| crystal | symmetry | system | functional | remark | result |
|---|---|---|---|---|---|
| elementary step *Al(N(CH3)2)2I → *Al(N(CH3)2)I + *N(CH3)2 over the Al-terminated Al3Ta (110) facet | - | - | harmonic transition-state theory on optB88-vdW//rev-vdW-DF2 | the same calculation in rev-vdW-DF2 missed its lab check on barriers | log10 of the forward rate constant in s⁻¹ (200 °C) 3.1; log10 of the forward rate constant in s⁻¹ (300 °C) 4.9; log10 of the forward rate constant in s⁻¹ (400 °C) 6.2; log10 of the backward rate constant in s⁻¹ (300 °C, per site at unit coverages) 7.1; log10 of the reaction probability per collision from the gas (300 °C) 0.0 |
| 4H-carborundum | #186 | (Ti_Si–N_i) defect complex, 4H polytype, charge -1, Cs symmetry, atom: the defect's N, with 1 C, 1 Si and 1 Ti as neighbours | r2SCAN | - | on-site force constant (stiffest axis, with all other atoms held) 74.9 eV/Å²; on-site force constant (middle axis, with all other atoms held) 29.1 eV/Å²; on-site force constant (softest axis, with all other atoms held) 4.67 eV/Å² |
| hydroxylated α-cristobalite SiO2(101) (single silanols, 4.9 OH/nm²) | - | O atom (in C4H10AlO4; bonded to O and C; accepting an H bond from O) of the adsorbed product of the step O-AlMe(OiPr)* + O3 → O-Al(OiPr)(CH2-OOOH)* (earlier: AlMe2(OiPr) monomer binds at O-H and loses Me as CH4), coverage 0.61 per nm² | r2SCAN ΔSCF on r2SCAN+rVV10 geometries | not checked against measurements; the product may have lower forms | core-level O 1s binding-energy shift (relative to O bonded to O in gaseous O3) -1.75 eV; initial-state part of the O 1s shift (relative to O bonded to O in gaseous O3) -0.21 eV; final-state (screening) part of the O 1s shift (relative to O bonded to O in gaseous O3) -1.54 eV |
| reaction TaCl5(g) + 11 SiH2Cl2(g) → TaSi2(s) + 9 SiHCl3(g) + 13/2 H2(g) | - | - | ωB97M(2) with measured sublimation enthalpies and rev-vdW-DF2's formation energy of the solid | the same calculation in ωB97M-V missed its lab check | reaction enthalpy at 298 K -2.40 eV |